r²SCAN gives ordered Mg0.8Cd0.2Se (space group P3m1) a theoretical density of 3.74 g cm⁻³, an energy above the lowest-energy combination of other phases of 2 meV/atom and an energy of cohesion of 3.38 eV atom⁻¹.

r²SCAN+rVV10 gives Sc3SbTe2 (space group Immm) a theoretical density of 5.62 g cm⁻³, an energy above the lowest-energy combination of other phases of 42 meV/atom, an energy of cohesion of 4.68 eV atom⁻¹ and a total density of states (TDOS) at E_F of 0.62 per eV per atom.

r²SCAN gives CuAu-type In0.5Ga0.5P a theoretical density of 4.47 g cm⁻³, an energy above the lowest-energy combination of other phases of 29 meV/atom and an energy of cohesion of 3.43 eV atom⁻¹.

r²SCAN gives indium trihydroxide (space group R-3) a theoretical density of 4.34 g cm⁻³, an energy above the lowest-energy combination of other phases of -26 meV/atom and an energy of cohesion of 3.93 eV atom⁻¹. Experimentally, In(OH)3 (Im-3) has a density of 4.4 g/cm³.

r²SCAN gives Fe2Al13 (space group P-1) a theoretical density of 3.44 g cm⁻³, an energy above the lowest-energy combination of other phases of 80 meV/atom, an energy of cohesion of 3.78 eV atom⁻¹ and a total density of states (TDOS) at E_F of 0.37 per eV per atom.

r²SCAN gives fcc elemental lithium (spin polarisation off) a theoretical density of 0.55 g cm⁻³, an energy of cohesion of 1.58 eV atom⁻¹ and a total density of states (TDOS) at E_F of 0.466 per eV per atom. In experiments on Li (Im-3m), the cohesive energy is 1.65 eV per atom (0 K). In experiments on Li (ccp, Fm-3m), the density is 0.5445 g/cm³ (78 K).

r²SCAN gives Ni6AlSi (space group Fm-3m) a theoretical density of 7.93 g cm⁻³, an energy above the lowest-energy combination of other phases of 10 meV/atom, an energy of cohesion of 4.94 eV atom⁻¹ and a total density of states (TDOS) at E_F of 0.67 per eV per atom.

r²SCAN+rVV10 gives beryllium arsenide (space group Ia-3) (spin polarisation off) a theoretical density of 3.96 g cm⁻³ and an energy of cohesion of 3.70 eV atom⁻¹.

r²SCAN predicts that ThSnN (space group P4/nmm) has a theoretical density of 8.69 g cm⁻³, an energy above the lowest-energy combination of other phases of -98 meV/atom, an energy of cohesion of 6.03 eV atom⁻¹ and a total density of states (TDOS) at E_F of 0.24 per eV per atom.

r²SCAN predicts that tetragonal yttrium oxide fluoride has a theoretical density of 5.14 g cm⁻³, an energy above the lowest-energy combination of other phases of 17 meV/atom and an energy of cohesion of 6.81 eV atom⁻¹. Measurements on YOF (phase not stated) find a density of 5.18 g/cm³.

r²SCAN+rVV10 gives LiTlCdSe3 (space group Cm) a theoretical density of 5.69 g cm⁻³, an energy above the lowest-energy combination of other phases of 5 meV/atom and an energy of cohesion of 2.95 eV atom⁻¹.

r²SCAN gives Pr4Mg5Ge6 (space group Cmc2_1) a theoretical density of 5.19 g cm⁻³, an energy above the lowest-energy combination of other phases of -19 meV/atom and a total density of states (TDOS) at E_F of 0.09 per eV per atom.

r²SCAN gives Ta9VO25 (space group I-4) a theoretical density of 7.29 g cm⁻³, an energy above the lowest-energy combination of other phases of -12 meV/atom and an energy of cohesion of 7.26 eV atom⁻¹.

r²SCAN predicts that YHf5N6 (space group C2/m) has a theoretical density of 12.32 g cm⁻³, an energy above the lowest-energy combination of other phases of 43 meV/atom, an energy of cohesion of 7.34 eV atom⁻¹ and a total density of states (TDOS) at E_F of 0.27 per eV per atom.

r²SCAN+rVV10 gives antifluorite dimagnesium silicide a theoretical density of 2.01 g cm⁻³ and an energy of cohesion of 3.02 eV atom⁻¹. Measurements on Mg2Si (Fm-3m) find a density of 1.95 g/cm³ (fluorite, calculated from lattice constant).

r²SCAN+rVV10 gives BaTl2Sb (space group P4/mmm) a theoretical density of 8.54 g cm⁻³, an energy above the lowest-energy combination of other phases of 64 meV/atom, an energy of cohesion of 2.99 eV atom⁻¹ and a total density of states (TDOS) at E_F of 0.32 per eV per atom.